Simulation summary

According to r2SCAN meta-GGA, CaZrCo4P4 (P4/mmm, no. 123) has an optical absorption per unit volume of a small spherical particle in water between 400 and 700 nm of 16 μm²/μm³ and an optical absorption per unit volume of a small spherical particle in water between 700 and 1350 nm of 5.9 μm²/μm³.